First-principles data

Zr$_{3}$NbC$_{4}$ in R$\bar{3}$m, $\mathrm{V_{C}}^{×}$ defect (next to 3 Nb and 3 Zr), calculated in a cell of 32 atoms by PBEsol → mean density of states in a window of roughly ±0.4 eV centred on E$_{F}$ 0.260 states/eV per atom
Ba2NbTiO6 in P4/mmm, neutral O interstitial, 30-atom cell by PBEsol+U (remark: doubtful) → mean density of states in a window of roughly ±0.4 eV centred on E$_{F}$ 0.101 states/eV per atom
Rb2SbCl6 in Fm-3m, neutral Cl vacancy, 36-atom cell by LDA → mean density of states in a window of roughly ±0.4 eV centred on E$_{F}$ 0.203 states/eV per atom
Mn$_{2}$IrCoGe$_{2}$ in P$\bar{6}$m2, $\mathrm{Ru_{Ir}}$ defect, on 1 of 6 sublattice sites by PBEsol → mean density of states in a window of roughly ±0.4 eV centred on E$_{F}$ 0.724 states/eV per atom, spin polarisation near the Fermi level -7.14 %, M$_{tot}$ per cell 36.51 μB, maximum spin magnetic moment on a single atom 2.766 μB
ordered W$_{0.5}$Mo$_{0.5}$N in Pmm2, $\mathrm{Mo_{W}}^{×}$ defect, calculated in a cell of 32 atoms by r2SCAN → mean density of states in a window of roughly ±0.4 eV centred on E$_{F}$ 0.526 states/eV per atom
TaSn$_{3}$Se$_{8}$ in C2/m by r2SCAN+D3(BJ) (remark: doubtful) → mean density of states in a window of roughly ±0.4 eV centred on E$_{F}$ 0.240 states/eV per atom
Ge$_{3}$C in P3m1 by GFN1-xTB (tight binding) → mean density of states in a window of roughly ±0.4 eV centred on E$_{F}$ 0.109 states/eV per atom
ordered Sn$_{0.375}$Ge$_{0.625}$ in P$\bar{4}$3m, $\mathrm{Sn_{Ge}}^{×}$ defect (next to 1 Ge and 3 Sn), calculated in a cell of 32 atoms by PBEsol → mean density of states in a window of roughly ±0.4 eV centred on E$_{F}$ 0.070 states/eV per atom
AuAg$_{9}$In$_{2}$ in Cmmm by PW91 → mean density of states in a window of roughly ±0.4 eV centred on E$_{F}$ 0.287 states/eV per atom
LuPd$_{3}$ in Pm$\bar{3}$m, $\mathrm{Pd_{Lu}}^{×}$ defect, calculated in a cell of 32 atoms by r2SCAN (remark: doubtful) → mean density of states in a window of roughly ±0.4 eV centred on E$_{F}$ 0.603 states/eV per atom
Ti2AlC MAX phase in P63/mmc, P substituting for C, 1 in 8 by AM05 → mean density of states in a window of roughly ±0.4 eV centred on E$_{F}$ 0.422 states/eV per atom
WNiSi in Amm2 by vdW-DF-cx → mean density of states in a window of roughly ±0.4 eV centred on E$_{F}$ 0.592 states/eV per atom
CaIn$_{2}$ in P6$_{3}$/mmc, $\mathrm{V_{Ca}}^{×}$ defect, calculated in a cell of 36 atoms by PBEsol → mean density of states in a window of roughly ±0.4 eV centred on E$_{F}$ 0.221 states/eV per atom
YSc$_{4}$N$_{5}$ in I4/mmm, $\mathrm{V_{N}}^{×}$ defect (next to 5 Sc and 1 Y), calculated in a cell of 50 atoms by r2SCAN → mean density of states in a window of roughly ±0.4 eV centred on E$_{F}$ 0.103 states/eV per atom
NbWS$_{2}$Se$_{2}$ in P3m1, $\mathrm{Sb_{Se}}$ defect (next to 3 Nb), 25% Sb-doped by r2SCAN → mean density of states in a window of roughly ±0.4 eV centred on E$_{F}$ 0.312 states/eV per atom
Ta$_{2}$W$_{3}$CN$_{4}$ in P$\bar{6}$m2, $\mathrm{S_{C}}$ defect, on 1 of 4 sublattice sites by rSCAN → mean density of states in a window of roughly ±0.4 eV centred on E$_{F}$ 0.365 states/eV per atom
TaMoGeSi$_{3}$ in P4mm, $\mathrm{Zn_{Si}}$ defect (next to 1 Ge, 4 Mo, 4 Si and 1 Ta), 16.7% Zn-doped by LDA → mean density of states in a window of roughly ±0.4 eV centred on E$_{F}$ 0.393 states/eV per atom
CoWP in Pnma by PBE → mean density of states in a window of roughly ±0.4 eV centred on E$_{F}$ 0.630 states/eV per atom
Al$_{2}$Cu in P$\bar{3}$m1, $\mathrm{C_{i}}^{×}$ defect, calculated in a cell of 27 atoms by PBEsol → mean density of states in a window of roughly ±0.4 eV centred on E$_{F}$ 0.290 states/eV per atom
TaN in P63/mmc, S substituting for N, 6.25% S by PBE → mean density of states in a window of roughly ±0.4 eV centred on E$_{F}$ 0.256 states/eV per atom
TiWCN in P3m1, Ta substituting for W, 25% Ta by LDA (VWN) → mean density of states in a window of roughly ±0.4 eV centred on E$_{F}$ 0.553 states/eV per atom, M$_{tot}$ per cell 0.005 μB, maximum spin magnetic moment on a single atom 0.001 μB
CoNi$_{2}$Al$_{3}$ in P$\bar{3}$m1 by r2SCAN → mean density of states in a window of roughly ±0.4 eV centred on E$_{F}$ 0.570 states/eV per atom
NbWCN in Pmm2 by SCAN → mean density of states in a window of roughly ±0.4 eV centred on E$_{F}$ 0.112 states/eV per atom
Pt2Mo-type VNi$_{2}$ in Immm, $\mathrm{Pt_{Ni}}$ defect, 10% Pt-doped by PBE → mean density of states in a window of roughly ±0.4 eV centred on E$_{F}$ 0.807 states/eV per atom